DFT results

With HSE, we obtain for a Rh atom occupying a Si lattice site in 3C-SiC (3C polytype, charge -1, spin 1, about Cs symmetry, nucleus: C with 4 Si at 1.88 to 1.90 Å, 4.76 Å from the atom with the most spin, mean of 4 alike, the lower in isotropic coupling's size of 2 such) (remark: the ground state is unsure) a smallest-magnitude principal component of the carbon-13 HFC tensor of 5.56 MHz, an intermediate-magnitude principal value of the ¹³C hyperfine tensor of 5.56 MHz, an A(¹³C) principal value (largest in magnitude) of 6.67 MHz and a core-polarization contribution to the ¹³C isotropic hyperfine coupling constant of -0.12 MHz.